1. Ta2VC3 (#71), (010)-oriented surface, slab thickness = 8.7 Å: GGA-PBE (remark: doubtful: it includes the strain energy of another functional's geometry) specific surface energy 1.34 J/m^2
2. CuGaSSe (#9), (010)-oriented surface, slab thickness = 15.4 Å: SevenNet-0 (machine-learned potential) specific surface energy 0.36 J/m^2
3. Cu3Au-type PtNi3, (111)-oriented surface, slab thickness = 4.2 Å: SevenNet-l3i5 (machine-learned potential) specific surface energy 1.58 J/m^2
4. SiO2 (#9), (010)-oriented surface, slab thickness = 13.1 Å: r²SCAN specific surface energy 1.97 J/m^2; vs measured: SiO2 (phase not stated): mean surface energy 0.307 J/m² (silica)
5. Pb3S2Se (#139), (110)-oriented surface, slab thickness = 12.0 Å: GGA-PBEsol specific surface energy 0.22 J/m^2
6. ordered In0.5Al0.5Sb (#160), (11-20)-oriented surface, slab thickness = 6.8 Å: PET-MAD-S 1.6 (machine-learned potential) specific surface energy 0.55 J/m^2
7. chalcopyrite AgAlTe2, (110)-oriented surface, slab thickness = 11.0 Å: PBEsol+D3(BJ) (remark: doubtful: it includes the strain energy of another functional's geometry) specific surface energy 0.60 J/m^2
8. AgO4I (I-42m), (100) surface, 10.4 Å film: PBE+D3 (remark: doubtful: it includes the strain energy of another functional's geometry) specific surface energy 0.38 J/m^2
9. BaSi (#63), (100)-oriented surface, slab thickness = 9.9 Å: PET-OMat-S (machine-learned potential) specific surface energy 0.59 J/m^2
10. zinc-blende AlAs (#216), (110)-oriented surface, slab thickness = 8.0 Å: GGA-PBE specific surface energy 0.70 J/m^2
11. HfO2 (#61), (001)-oriented surface, slab thickness = 10.1 Å: GGA-PBEsol specific surface energy 1.83 J/m^2
12. fcc Ag, (111)-oriented surface, slab thickness = 18.7 Å: PBE+D3 (remark: doubtful: it includes the strain energy of another functional's geometry) specific surface energy 1.37 J/m^2; vs measured: Ag (Fm-3m): mean surface energy 1.14 J/m² (crystal-vapor)
13. KO3Br (R3m), (11-20) surface, 12.1 Å film: PET-OMat-S (machine-learned potential) specific surface energy 0.10 J/m^2
14. B2Te5 (I4/m), (100) surface, 16.0 Å film: GGA-PBEsol (remark: doubtful: it includes the strain energy of another functional's geometry) specific surface energy 0.26 J/m^2
15. Ti3CuAl2 (P2/m), (001) surface, 6.8 Å film: SevenNet-l3i5 (machine-learned potential) specific surface energy 1.46 J/m^2
16. Li3Ga2 (R-3m), (0001) surface, 18.4 Å film: PET-OMAD-S (machine-learned potential) specific surface energy 1.77 J/m^2
17. Bi2O2Se (#139), (101)-oriented surface, slab thickness = 3.7 Å: SevenNet-0+D3(BJ) (machine-learned potential) specific surface energy 0.63 J/m^2
18. HfVO4 (#14), (001)-oriented surface, slab thickness = 10.2 Å: PET-OMat-S (machine-learned potential) specific surface energy 1.12 J/m^2
19. BaGeF6 (#166), (11-20)-oriented surface, slab thickness = 3.7 Å: PBE+D3 specific surface energy 0.37 J/m^2
20. rock-salt InN (Fm-3m), (001) surface, 11.6 Å film: rev-vdW-DF2 (remark: doubtful: it includes the strain energy of another functional's geometry) specific surface energy 0.95 J/m^2
21. Mn2Fe2Co (#12), (100)-oriented surface, slab thickness = 5.7 Å: GGA-PBEsol specific surface energy 3.33 J/m^2
22. Ti2GaSeS2 (C2), (100) surface, 3.5 Å film: MACE-MPA-0 (machine-learned potential) specific surface energy 0.40 J/m^2
23. beta-Sn3N4 (#176), (0001)-oriented surface, slab thickness = 5.2 Å: GGA-PBE (remark: doubtful: it includes the strain energy of another functional's geometry) specific surface energy 1.53 J/m^2
24. hexagonal CdTe, (10-10)-oriented surface, slab thickness = 12.1 Å: r2SCAN+D4 specific surface energy 0.31 J/m^2